crystal  symmetry  case  method  frequency of the lowest Γ-point optical mode (negative values denote imaginary frequencies) [cm-1]
cobalt nickel silicide CoNiSi4  P4/mmm  (001) in-plane biaxial strain of -4.5%  PBE  200.4